DFT results

Crystal & Symmetry & Functional & Lowest optical phonon at the zone centre (negative if imaginary) [cm⁻¹] \\
\hline
cubic AgAuMgY & F-43m, cubic & PET-OMat-S (machine-learned potential) & 58.53 \\
hexagonal Ni2W & P6/mmm, hexagonal & BEEF-vdW & 85.48 \\